Computed values

- molybdenum disulfide, two-dimensional (2D) nanosheet, uniaxially strained in-plane by -1.6%, normal to a shortest lattice vector: HSE06@PBE calculated band-gap energy 2.46 eV
- HfV3 [P4/mmm]: GGA-PBE near-Fermi-level density of states (DOS, window half-width ≈ 0.2 eV) 1.549 states/eV per atom, Fermi velocity averaged over the Fermi surface 2.890 10⁵ m/s